N1 Sn1 Ta2 (P-3m1, #164); r2SCAN meta-GGA; crystal density: 12.35 g cm⁻³; energy relative to the most stable decomposition products: 250 meV per atom; energy of cohesion: 6.52 eV atom⁻¹; density of states at the Fermi level: 0.32 per eV per atom
Al2 B3 O12 Y3 (Ia-3d, #230); r2SCAN meta-GGA; crystal density: 4.88 g cm⁻³; energy relative to the most stable decomposition products: 142 meV per atom; energy of cohesion: 6.83 eV atom⁻¹
Co1 Os3 Si4 (R3, #146); r2SCAN meta-GGA; crystal density: 12.00 g cm⁻³; energy relative to the most stable decomposition products: 42 meV per atom; energy of cohesion: 6.33 eV atom⁻¹; density of states at the Fermi level: 0.35 per eV per atom
Ca4Zr4N7 (R3m); r2SCAN meta-GGA; crystal density: 4.84 g cm⁻³; energy of cohesion: 5.91 eV atom⁻¹; density of states at the Fermi level: 0.218 per eV per atom
Ta1 Te2 (I4/mmm, #139); r2SCAN meta-GGA; crystal density: 9.09 g cm⁻³; energy relative to the most stable decomposition products: 276 meV per atom; energy of cohesion: 4.31 eV atom⁻¹; density of states at the Fermi level: 0.53 per eV per atom; vs experimental value: Ta1 Te2 (phase not stated): density 9.4 g/cm³ (monoclinic)
Cd8 Cu1 Gd1 Hg22 S32 (P-42m, #111); r²SCAN+rVV10; crystal density: 6.72 g cm⁻³; energy relative to the most stable decomposition products: 53 meV per atom; energy of cohesion: 2.50 eV atom⁻¹
Bi1 O5 Rh1 Sr2 (Pnma, #62); r²SCAN+rVV10; crystal density: 7.00 g cm⁻³; energy relative to the most stable decomposition products: 77 meV per atom; energy of cohesion: 4.96 eV atom⁻¹
NaPt4CdSi2 (I4/mmm); r2SCAN meta-GGA; crystal density: 11.99 g cm⁻³; energy relative to the most stable decomposition products: 410 meV per atom; energy of cohesion: 4.53 eV atom⁻¹; density of states at the Fermi level: 0.28 per eV per atom
Cu2 Se3 (C2, #5); r²SCAN+rVV10; crystal density: 6.27 g cm⁻³; energy relative to the most stable decomposition products: 97 meV per atom; energy of cohesion: 3.33 eV atom⁻¹
Hf3 Mg2 N1 (R3m, #160); r2SCAN meta-GGA; crystal density: 8.68 g cm⁻³; energy relative to the most stable decomposition products: 89 meV per atom; energy of cohesion: 5.16 eV atom⁻¹; density of states at the Fermi level: 0.74 per eV per atom
MoRuSi (Pnma); r2SCAN meta-GGA; crystal density: 8.94 g cm⁻³; energy relative to the most stable decomposition products: 55 meV per atom; energy of cohesion: 5.93 eV atom⁻¹; density of states at the Fermi level: 0.50 per eV per atom
N3 Sc1 W1 (C2/c, #15); MS2; crystal density: 6.45 g cm⁻³
Al2 H9 Na3 (P6<sub>3</sub>/m, #176); r²SCAN+rVV10; crystal density: 1.06 g cm⁻³; energy of cohesion: 2.47 eV atom⁻¹
Bi10 Cs1 La2 Ti6 (Fmmm, #69); r²SCAN+rVV10; crystal density: 8.76 g cm⁻³; energy relative to the most stable decomposition products: 5 meV per atom; energy of cohesion: 3.94 eV atom⁻¹; density of states at the Fermi level: 0.66 per eV per atom
Bi2 C1 Ta2 (R-3m, #166); r²SCAN+rVV10; crystal density: 12.70 g cm⁻³; energy relative to the most stable decomposition products: 173 meV per atom; energy of cohesion: 6.11 eV atom⁻¹; density of states at the Fermi level: 0.40 per eV per atom
ZrTi2Ru3 (Cmmm); r2SCAN meta-GGA; crystal density: 8.81 g cm⁻³; energy relative to the most stable decomposition products: 42 meV per atom; energy of cohesion: 6.41 eV atom⁻¹; density of states at the Fermi level: 0.24 per eV per atom